Calculated properties

When a Ge1 Si4(001) slab in #141 (20.5 Å layer with hydrogen surface passivation) is calculated with LAK, the E_vac − E_VBM is 4.99 eV.